Crystal	Space group	Method	Mean distance from Sn to its 4 nearest neighbours [Å]
Sn3SiGe4C8	Fmm2	HSE06	2.141
Li8SnGeO8	Amm2	PBEsol	1.967